{"compound": "the aqueous reaction HCl + Hf(OH)3(NHHf(OH)3) → Hf(OH)3(NH2) + HfCl(OH)3", "system": "undissociated molecules at 1 mol/L in pure water, no explicit solvent", "method": "ωB97M-V/SMD//B3LYP-D4", "remark": "checked against only a few measurements", "reaction free energy at 25 °C [kJ/mol]": -96.0, "reaction electronic energy [kJ/mol]": -102.0}
{"compound": "the aqueous reaction HF + GeF(OH)2(SiH3) → GeF2(OH)2 + SiH4", "system": "undissociated molecules at 1 mol/L in pure water, no explicit solvent", "method": "PBE0-D3(BJ)/SMD//B3LYP-D4", "remark": "checked against only a few measurements; the continuum hydrates HF too weakly", "reaction free energy at 25 °C [kJ/mol]": -22.2}
{"compound": "the aqueous reaction HBr + In(OH)2(OIn(OH)2(H2O))(H2O) → InBr(OH)2(H2O) + In(OH)3(H2O)", "system": "undissociated molecules at 1 mol/L in pure water, no explicit solvent", "method": "DLPNO-CCSD(T)/CBS//B3LYP-D4 plus ωB97M-V/SMD solvation", "remark": "checked against only a few measurements", "reaction free energy at 25 °C [kJ/mol]": -73.2}
{"compound": "formation of GeH2F2 and GeH4 from HF and GeH2F(GeH3) in aqueous solution", "system": "undissociated molecules at 1 mol/L in pure water, no explicit solvent", "method": "ωB97M-V/C-PCM//B3LYP-D4", "remark": "checked against only a few measurements", "reaction free energy at 25 °C [kJ/mol]": -37.0}
{"compound": "formation of Si(OH)(CH3)2(NH2) and SiH3(NH2) from Si(CH3)2(NH2)(NHSiH3) and H2O in aqueous solution", "system": "undissociated molecules at 1 mol/L in pure water, no explicit solvent", "method": "DLPNO-CCSD(T)/CBS//B3LYP-D4 plus ωB97M-V/SMD solvation", "remark": "checked against only a few measurements", "reaction free energy at 25 °C [kJ/mol]": -40.1}
{"compound": "formation of CH3COOH and SiH3(OSiH3) from CH3C(O)OOH and Si2H6 in aqueous solution", "system": "undissociated molecules at 1 mol/L in pure water, no explicit solvent", "method": "ωB97M-V/C-PCM//B3LYP-D4", "remark": "checked against only a few measurements", "reaction free energy at 25 °C [kJ/mol]": -506.3}
{"compound": "the aqueous reaction SiF(NH2)2(N(SiH3)2) + H3PO4 → SiF(NH2)2(OP(O)(OH)2) + SiH3(NHSiH3)", "system": "undissociated molecules at 1 mol/L in pure water, no explicit solvent", "method": "ωB97M-V/SMD//B3LYP-D4", "remark": "checked against only a few measurements", "reaction free energy at 25 °C [kJ/mol]": -40.6, "reaction electronic energy [kJ/mol]": -48.0}
{"compound": "formation of HF and SiF2(OH)2 from H2O and SiF3(OH) in aqueous solution", "system": "undissociated molecules at 1 mol/L in pure water, no explicit solvent", "method": "r2SCAN-D4/SMD//B3LYP-D4", "remark": "checked against only a few measurements; the continuum hydrates HF too weakly", "reaction free energy at 25 °C [kJ/mol]": 22.8}
{"compound": "the aqueous reaction SiF(NHSiH3)3 + H2O2 → SiH3(NH2) + SiF(OOH)(NHSiH3)2", "system": "undissociated molecules at 1 mol/L in pure water, no explicit solvent", "method": "ωB97M-V/C-PCM//B3LYP-D4", "remark": "checked against only a few measurements", "reaction free energy at 25 °C [kJ/mol]": -14.1}
{"compound": "formation of CH3COOH and GeH(OH)(GeH3)2 from CH3C(O)OOH and GeH2(GeH3)2 in aqueous solution", "system": "undissociated molecules at 1 mol/L in pure water, no explicit solvent", "method": "ωB97M-V/SMD//B3LYP-D4", "remark": "checked against only a few measurements", "reaction free energy at 25 °C [kJ/mol]": -354.5, "reaction electronic energy [kJ/mol]": -361.9}
{"compound": "the aqueous reaction H2O + [P(O)2(OH)(OP(O)(OH)2)]⁻ → H3PO4 + [P(O)2(OH)2]⁻", "system": "undissociated molecules at 1 mol/L in pure water, no explicit solvent", "method": "LC-ωPBE-D3(BJ)/SMD//B3LYP-D4", "remark": "checked against only a few measurements", "reaction free energy at 25 °C [kJ/mol]": 2.4}
{"compound": "formation of GeF2(GeH3)2 and GeH4 from HF and GeF(GeH3)3 in aqueous solution", "system": "undissociated molecules at 1 mol/L in pure water, no explicit solvent", "method": "PBE0-D3(BJ)/SMD//B3LYP-D4", "remark": "checked against only a few measurements; the continuum hydrates HF too weakly", "reaction free energy at 25 °C [kJ/mol]": -26.5}
{"compound": "reaction in water with H2O and Zr(OH)3(OZrF(OH)2) as reactants and ZrF(OH)3 and Zr(OH)4 as products", "system": "undissociated molecules at 1 mol/L in pure water, no explicit solvent", "method": "ωB97M-V/SMD//B3LYP-D4", "remark": "checked against only a few measurements", "reaction free energy at 25 °C [kJ/mol]": 5.2, "reaction electronic energy [kJ/mol]": 40.0}
{"compound": "the aqueous reaction Si(OH)2(OSiH3)(CH2CH3) + HF → SiF(OH)2(CH2CH3) + SiH3(OH)", "system": "undissociated molecules at 1 mol/L in pure water, no explicit solvent", "method": "PBE0-D3(BJ)/SMD//B3LYP-D4", "remark": "checked against only a few measurements; the continuum hydrates HF too weakly", "reaction free energy at 25 °C [kJ/mol]": -30.0}
{"compound": "aqueous process that converts HF + Zn(OH)(OZn(OH)(H2O)2)(H2O)2 to ZnF(OH)(H2O)2 + Zn(OH)2(H2O)2", "system": "undissociated molecules at 1 mol/L in pure water, no explicit solvent", "method": "DLPNO-CCSD(T)/CBS//B3LYP-D4 plus ωB97M-V/SMD solvation", "remark": "checked against only a few measurements; the continuum hydrates HF too weakly", "reaction free energy at 25 °C [kJ/mol]": -6.8}
{"compound": "formation of GeH2(OH)2 and SnH4 from H2O and GeH2(OH)(SnH3) in aqueous solution", "system": "undissociated molecules at 1 mol/L in pure water, no explicit solvent", "method": "ωB97M-V/C-PCM//B3LYP-D4", "remark": "checked against only a few measurements", "reaction free energy at 25 °C [kJ/mol]": -11.2}